Computed values

Formula & Space group & experiment & Theory & Result \\
\hline
LuNi4Sn & F-43m & - & r²SCAN & ρ 10.56 g/cc; E_hull (compound itself excluded from the hull) 7 meV/atom; E_coh 4.73 eV/atom; DOS(EF) 0.69 per eV per atom \\
thallium(I) iodide & P6_3/mmc & TlI (Cmcm): cohesive energy 2.1 eV per atom; TlI (yellow rhombic, Cmcm): density 7.1 g/cm³ & r²SCAN+rVV10 & ρ 5.24 g/cc; E_coh 2.49 eV/atom \\